Calculated properties

r²SCAN+rVV10 run on GdHICl (space group P6_3mc, #186) finished: energy separation to the next valence band of the same spin = 0.00 eV
r²SCAN run on Sr6Au3N (space group P21/c) finished: ω_p = 1.35 eV, root-mean-square Fermi velocity = 2.41 ×10⁵ m/s, ρ_0λ product = 71.5 ×10⁻¹⁶ Ω m², min. plasma freq. = 1.24 eV, maximum Drude plasma frequency = 1.51 eV, ρλ product along the best axis = 60.5 ×10⁻¹⁶ Ω m²
HSE06 run on Cs6ZnCl8 (space group R-3) finished: theoretical direct band gap = 5.84 eV, theoretical band gap with SOC = 5.73 eV
r²SCAN run on SmCdTl (space group P6_3/mmc, #194) finished: average net Bader charge per Sm atom = 1.36 e, average net Bader charge per Cd atom = -0.34 e, average net Bader charge per Tl atom = -1.02 e
r²SCAN+rVV10 run on Ba4PI3 (space group Cmmm) finished: formation energy = -1.66 eV per atom
r²SCAN run on GaSn (space group Pm-3m, #221) finished: interband contribution to ε_2 at 0.5 eV = 59, interband contribution to ε_2 at 0.75 eV = 56, interband contribution to ε_2 at 1 eV = 38, interband contribution to ε_2 at 1.25 eV = 48, interband contribution to ε_2 at 1.5 eV = 24, interband contribution to ε_2 at 2 eV = 25
r²SCAN run on Zr3N2 (space group R-3c, #167) finished: shortest Zr–N distance = 2.27 Å
r²SCAN run on LaYAl (space group I4mm, #107) finished: interband contribution to ε_2 at 3 eV = 12, interband contribution to ε_2 at 5 eV = 5.9
r²SCAN run on Tl2Re3S6 (space group C2/c, #15) finished: average net Bader charge per Tl atom = 0.65 e, average net Bader charge per Re atom = 0.99 e, average net Bader charge per S atom = -0.71 e
r²SCAN run on rocksalt-derived Mg2NbN3 (space group C2/m, #12) finished: effective mass of electrons at an angle of 3° to [10−1] = 1.3 m_e, m_e* perpendicular to that axis = 0.34 m_e
r²SCAN run on SrNiPN (space group P4/nmm, #129) finished: reflectance at a wavelength of 450 nm = 25 %, reflectance at a wavelength of 550 nm = 23 %, reflectance at a wavelength of 633 nm = 17 %, reflectance at a wavelength of 650 nm = 15 %
r²SCAN run on K4OsO6 (space group R-3c, #167) finished: shortest Os–O distance = 1.86 Å, shortest K–O distance = 2.61 Å
r²SCAN+rVV10 run on C12H7BrN2O2S (space group P-1, #2) finished: C24 = -0.9 GPa, C25 = -0.7 GPa, C26 = -0.6 GPa, C34 = -0.8 GPa, C35 = 4.0 GPa, C36 = -1.9 GPa
r²SCAN+rVV10 run on C12H19Cl3O2 (space group P2_1, #4) finished: avg. Bader vol. (C) = 7.6 Å^3, avg. Bader vol. (H) = 6.8 Å^3, avg. Bader vol. (O) = 15.0 Å^3, avg. Bader vol. (Cl) = 28.8 Å^3
r²SCAN+U run on CaMoF5 (space group C2/c, #15) finished: saturation magnetization = 0.31 T
r²SCAN+rVV10 shifted to the HSE06 gap run on RbLiPb2Cl6 (space group R3) finished: RI (long-wavelength limit) = 1.90, ε_inf = 3.60, n(589 nm) = 1.96, long-wavelength birefringence = 0.011, Δn at 589 nm = 0.011, Abbe no. = 20